Simulation summary

c-In2O3, N incorporated on the O sublattice, N_defect = 1e20 cm^-3, charge state -1, free-carrier scattering omitted / HSE06 (partly with r2SCAN force constants) + T-matrix and Boltzmann transport (remark: the same calculation in r2SCAN missed its lab check on dopants that give free carriers; the defect's scattering is probably a little low) / lattice thermal conductivity at 200 K: 21.4 W/(m K) / lattice thermal conductivity at 400 K: 9.13 W/(m K) / lattice thermal conductivity at 600 K: 6.12 W/(m K)
3C-SiC (space group F-43m), Cr at an interstitial site, defect conc. 1E20/cm3, q = +1, 5 unpaired e⁻, excl. free-carrier scattering / PBEsol (partly with r2SCAN force constants) + T-matrix and Boltzmann transport (remark: the same calculation in r2SCAN missed its lab check on dopants that give free carriers; the defect's scattering is probably a little low; leaves out scattering by the defect's spin or reorientation; may not be converged in the phonon mesh) / lattice thermal conductivity at 200 K: 308 W/(m K) / lattice thermal conductivity at 400 K: 160 W/(m K) / lattice thermal conductivity at 600 K: 114 W/(m K)
zinc telluride ZnTe (space group F-43m), As incorporated on the Te sublattice, N_defect = 1e20 cm^-3, charge state -1, free-carrier scattering omitted / r2SCAN + T-matrix and Boltzmann transport (remark: this method missed its lab check on dopants that give free carriers; the defect's scattering is probably a little low) / lattice thermal conductivity at 200 K: 25.0 W/(m K) / lattice thermal conductivity at 400 K: 11.8 W/(m K) / lattice thermal conductivity at 600 K: 7.26 W/(m K)
diamond cubic Si, Te substitutional, electrically neutral, 1x10^20 defects/cc / HSE06 (partly with r2SCAN force constants) + T-matrix and Boltzmann transport (remark: the same calculation in r2SCAN missed its lab check; rough, as its electronic state depends on the k-points; the force constants are rough) / lattice thermal conductivity at 200 K: 80.5 W/(m K) / lattice thermal conductivity at 400 K: 49.0 W/(m K) / lattice thermal conductivity at 600 K: 36.3 W/(m K)